First-principles data

Crystal & System & Functional & Remark & Energy barrier for permeation from the gas phase to the highest saddle point on the most favourable path through the glass [eV] & Diffusion energy barrier ΔE$_{diff}$ (top of the easiest pathway through the glass, with the lowest-energy site as zero) [eV] \\
\hline
amorphous SiO2 of ordinary density, built by bond switching & one CO molecule, at one cell's bottleneck, in a ring of 10 Si and 10 O atoms, centred 2.5 Å from the nearest atom of the undisturbed glass, closest contact O to O 2.68 Å & rev-vdW-DF2 on r2SCAN+rVV10 geometries & not checked against measurements; the glass is a bond-switching model & 0.34 & 0.65 \\
porous OSG (SiCOH) network of composition Si$_{27}$C$_{18}$O$_{45}$H$_{54}$ with three Si atoms for every two methyl groups & one N2 molecule, at one cell's bottleneck, centred 2.98 Å from the nearest atom of the undisturbed glass, closest contact N to H 2.96 Å & PBE0-D3(BJ) on r2SCAN+rVV10 geometries & not checked against measurements; the glass is a bond-switching model; what the saddle joins is unconfirmed; a lower path may be missing; the top is approximate, as no saddle converged & -0.12 & 0.08 \\
BPSG with an atomic ratio B:P:Si = 3:2:14 (modeled as Si$_{28}$B$_{6}$P$_{4}$O$_{75}$) & one CH4 molecule, at one cell's bottleneck, in a ring of 5 Si, 2 B and 7 O atoms, centred 1.98 Å from the nearest atom of the undisturbed glass, closest contact H to O 2.03 Å & PBE0-D3(BJ) on r2SCAN+rVV10 geometries & not checked against measurements; the glass is a bond-switching model; bonds of the glass change; counted from a lower form of the glass & 1.98 & 2.25 \\
Si$_{4}$O$_{5}$N$_{2}$ in the amorphous state & one Ar atom, at one cell's bottleneck, in a ring of 6 Si, 3 N and 3 O atoms, centred 2.01 Å from the nearest atom of the undisturbed glass, closest contact Ar to O 2.62 Å & PBE0-D3(BJ) on r2SCAN+rVV10 geometries & not checked against measurements; a learned potential made the glass & 1.75 & 1.99 \\